1. Si(100)-(2×1), with one H on each dimer atom, etch step (*O)(*Si)(*SiH)SiF + HF(g) + H2O(g) → (*Si)(*SiH)SiF2···*OH + H2O(g) (HF adding across the Si-O back bond, with H2O as the proton's relay; O inserted in one of its back bonds), 1.18 nm² cell: HSE06-D3(BJ)//r2SCAN+rVV10 (remark: its k-points omit Γ, so the gap may be too wide) calculated band gap of the thin slab before the reaction step, including surface states 2.28 eV, slab HOMO energy vs. vacuum before the reaction step -5.82 eV, lowest unoccupied orbital energy of the initial slab on the absolute vacuum scale -3.54 eV, calculated Eg of the thin slab at the TS, surface states included 2.22 eV, calculated thin-slab band gap including surface states after the reaction step and removal of any gaseous product 2.20 eV, highest occupied energy level of the slab relative to vacuum after the reaction step and removal of any gaseous product -5.83 eV